* hydroxylated (101) face of α-cristobalite SiO2 with 4.9 OH nm⁻² present as single silanols, loss peak (mostly the O-H stretch of weakly hydrogen-bonded OH bonded to Si) in the infrared difference spectrum (after less before, reacting groups only, field normal to the surface, 20 cm-1 line width) of the step Hf-O-H* + TiCl4 → Hf-O-TiCl3* + HCl (earlier: HfCl4 binds at O-H and loses Cl as HCl, then H2O replaces the grafted group's Cl with OH, releasing HCl (three times)), computational cell 1.6 nm² in area: r2SCAN+rVV10 (remark: not checked against measurements; the product may have lower forms) decrease in IR intensity per cell (single-line equivalent, matched by peak height) 26 km/mol